Calculated properties

Formula, Space group, Functional, Result
KAlSeTe, No. 24, r2SCAN+SOC, volume 32.7 Å^3/atom
HgMg3SeTe3, Amm2, MS0, heat of formation -0.88 eV per atom